r2SCAN+rVV10 with HSE06 band edges run on R-3 ScCl3(0001) on P63mc ZnO(0001)A finished: VBO (ScCl₃ relative to ZnO) = -0.412 eV, CBO (ScCl₃ relative to ZnO) = 2.22 eV